We ran LAK on r2SCAN geometries on a Zn atom (neighbours O at 1.89, 1.99, 2.06 and 2.09 Å; nearest metal In at 2.99 Å; 3.25 Å from the defect) at an O vacancy holding two H (charge +1; as two H on metals; the missing O was bonded to 2 In and 2 Zn; nearest metals Zn at 1.8 Å, Zn at 2.4 Å, In at 2.5 Å, In at 2.6 Å and Zn at 2.7 Å) in amorphous In-Zn-O with In:Zn = 1:3 (remark: a learned potential made the glass; the structure isn't a minimum in HSE06; this form is never the stable one in HSE06) and found that its s-projected atomic spin population (PAW sphere) is -0.002 electrons, its atomic p spin population (PAW sphere) is -0.002 electrons and its d contribution to the atomic spin moment inside the PAW sphere is 0.004 electrons.

When an O atom (neighbours Ga at 1.87 Å (which has 5 O), Zn at 1.92 Å (4 O), Zn at 1.95 Å (4 O); 5.95 Å from the defect) at an O vacancy holding one H (charge 0; as H on metal; the missing O was bonded to 2 Ga and 1 Zn; nearest metals Zn at 1.8 Å, Ga at 1.9 Å, Zn at 2.5 Å, Ga at 2.8 Å and Ga at 3.3 Å) in amorphous Ga-Zn oxide (Ga:Zn = 1:1) is calculated with LAK on r2SCAN geometries (remark: a learned potential made the glass; this form is never the stable one in HSE06), the s-projected atomic spin population (PAW sphere) is 0.009 electrons and the atomic p spin population (PAW sphere) is 0.067 electrons.

We ran HSE06 on r2SCAN geometries on an In atom (neighbours O at 2.12, 2.12, 2.16, 2.16, 2.18 and 2.57 Å; nearest metal Ga at 2.86 Å; 4.51 Å from the defect) at an O vacancy (charge +1; the missing O was bonded to 1 In, 1 Ga and 2 Zn; nearest metals Ga at 1.9 Å, Zn at 2.0 Å, Zn at 2.3 Å, In at 2.5 Å and Zn at 3.0 Å) in amorphous InGaZnO4 (cooled at 3 K/ps) (remark: a learned potential made the glass; this form is never the stable one in HSE06) and found that its s-projected atomic spin population (PAW sphere) is 0.003 electrons, its atomic p spin population (PAW sphere) is 0.001 electrons and its d contribution to the atomic spin moment inside the PAW sphere is 0.000 electrons.

We ran r2SCAN meta-GGA on a Ga atom (neighbours O at 1.84, 1.85 and 1.87 Å; nearest metal Zn at 2.67 Å; 2.77 Å from the defect) with the most spin in its sphere at an O vacancy holding one H (charge 0; as H on metal; the missing O was bonded to 1 Ga and 2 Zn; nearest metals Zn at 1.8 Å, Zn at 2.1 Å, Zn at 2.7 Å, Zn at 2.8 Å and Ga at 2.8 Å) in amorphous Ga-Zn-O with Ga:Zn = 1:5 (remark: a learned potential made the glass; the structure isn't a minimum in HSE06; this form is never the stable one in HSE06) and found that its s-projected atomic spin population (PAW sphere) is 0.054 electrons, its atomic p spin population (PAW sphere) is 0.067 electrons and its d contribution to the atomic spin moment inside the PAW sphere is 0.022 electrons.

We ran r2SCAN meta-GGA on a Ga atom (neighbours O at 1.77, 1.82, 1.87 and 1.88 Å; nearest metal Ga at 2.80 Å; 5.43 Å from the defect) at an O vacancy holding one H (charge 0; as H on metal; the missing O was bonded to 3 Ga; nearest metals Ga at 1.7 Å, Ga at 1.8 Å, Ga at 2.4 Å, Ga at 3.0 Å and Ga at 3.2 Å) in amorphous Ga2O3 (remark: a learned potential made the glass; this form is never the stable one in HSE06) and found that its s-projected atomic spin population (PAW sphere) is 0.001 electrons, its atomic p spin population (PAW sphere) is 0.002 electrons and its d contribution to the atomic spin moment inside the PAW sphere is 0.001 electrons.

We ran LAK on r2SCAN geometries on an O atom (neighbours Ga at 1.85 Å (which has 4 O), Ga at 1.85 Å (4 O), Ga at 1.95 Å (4 O); 2.75 Å from the defect) at an O vacancy (charge +1; the missing O was bonded to 3 Ga; nearest metals Ga at 1.8 Å, Ga at 1.9 Å, Ga at 2.7 Å, Ga at 3.4 Å and Zn at 3.4 Å) in amorphous Ga-Zn-O with Ga:Zn = 2:1 (remark: a learned potential made the glass; this form is never the stable one in HSE06) and found that its s-projected atomic spin population (PAW sphere) is 0.008 electrons and its atomic p spin population (PAW sphere) is 0.042 electrons.

We ran LAK on r2SCAN geometries on an In atom (neighbours O at 2.09, 2.09, 2.12, 2.21 and 2.30 Å; nearest metal Ga at 3.11 Å; 4.92 Å from the defect) at an O vacancy (charge +1; the missing O was bonded to 3 Ga and 1 Zn; nearest metals Ga at 1.7 Å, Ga at 2.0 Å, Ga at 2.4 Å, Zn at 2.6 Å and Ga at 3.6 Å) in amorphous In-Ga-Zn oxide (In:Ga:Zn = 1:4:1) (remark: a learned potential made the glass; this form is never the stable one in HSE06) and found that its s-projected atomic spin population (PAW sphere) is 0.004 electrons, its atomic p spin population (PAW sphere) is 0.002 electrons and its d contribution to the atomic spin moment inside the PAW sphere is 0.000 electrons.

When an H atom (neighbours Zn at 2.03 Å (which has 4 O), Zn at 2.06 Å (4 O); nearest O at 2.22 and 2.51 Å) with the most spin in its sphere at interstitial H (charge 0; as H on metal; nearest metals Zn at 2.0 Å, Zn at 2.1 Å, Ga at 2.8 Å, Zn at 2.9 Å and Ga at 3.0 Å) in amorphous phase of In-Ga-Zn-O with 2:2:1 cation stoichiometry is calculated with HSE06 on r2SCAN geometries (remark: a learned potential made the glass; this form is never the stable one in HSE06), the s-projected atomic spin population (PAW sphere) is 0.316 electrons.

When a Zn atom (neighbours O at 1.93, 1.94, 2.05 and 2.05 Å; H at 1.87 Å; nearest metal Zn at 2.85 Å; 1.87 Å from the defect) at interstitial H (charge 0; as H on metal; nearest metals Zn at 1.7 Å, Zn at 1.9 Å, Zn at 2.5 Å, Zn at 3.1 Å and Zn at 3.1 Å) in amorphous In-Zn oxide (In:Zn = 1:1) is calculated with r2SCAN meta-GGA (remark: a learned potential made the glass; the structure isn't a minimum in HSE06; this form is never the stable one in HSE06), the s-projected atomic spin population (PAW sphere) is -0.009 electrons, the atomic p spin population (PAW sphere) is -0.001 electrons and the d contribution to the atomic spin moment inside the PAW sphere is 0.052 electrons.

We ran r2SCAN meta-GGA on an In atom (neighbours O at 2.05, 2.11, 2.17, 2.21 and 2.25 Å; nearest metal Zn at 3.09 Å; 4.68 Å from the defect) at an O vacancy (charge +1; the missing O was bonded to 2 In, 1 Ga and 1 Zn; nearest metals In at 1.7 Å, In at 1.9 Å, Ga at 2.2 Å, Zn at 3.0 Å and Ga at 3.4 Å) in amorphous In-Ga-Zn oxide (In:Ga:Zn = 3:1:2) (remark: a learned potential made the glass; it may ionize in a larger cell; this form is never the stable one in HSE06) and found that its s-projected atomic spin population (PAW sphere) is 0.002 electrons, its atomic p spin population (PAW sphere) is 0.000 electrons and its d contribution to the atomic spin moment inside the PAW sphere is 0.000 electrons.

We ran r2SCAN meta-GGA on a Ga atom (neighbours O at 1.85, 1.90, 1.99 and 2.03 Å; nearest metal Ga at 2.73 Å; 1.8 Å from the defect) at an O vacancy (charge +1; the missing O was bonded to 3 Ga; nearest metals Ga at 1.8 Å, Ga at 2.0 Å, Ga at 2.2 Å, In at 3.3 Å and Ga at 3.4 Å) in amorphous In-Ga oxide (In:Ga = 1:2) (remark: a learned potential made the glass; this form is never the stable one in HSE06) and found that its s-projected atomic spin population (PAW sphere) is 0.044 electrons, its atomic p spin population (PAW sphere) is 0.053 electrons and its d contribution to the atomic spin moment inside the PAW sphere is 0.014 electrons.

When a Ga atom (neighbours O at 1.85, 1.86 and 1.86 Å; nearest metal In at 2.89 Å; 1.96 Å from the defect) with the most spin in its sphere at an O vacancy holding one H (charge 0; as H on metal; the missing O was bonded to 1 In, 2 Ga and 1 Zn; nearest metals In at 1.8 Å, Ga at 2.0 Å, Zn at 2.2 Å, Ga at 2.5 Å and Ga at 3.5 Å) in amorphous phase of In-Ga-Zn-O with 3:2:1 cation stoichiometry is calculated with r2SCAN meta-GGA (remark: a learned potential made the glass; it may ionize in a larger cell; this form is never the stable one in HSE06), the s-projected atomic spin population (PAW sphere) is 0.062 electrons, the atomic p spin population (PAW sphere) is 0.072 electrons and the d contribution to the atomic spin moment inside the PAW sphere is 0.008 electrons.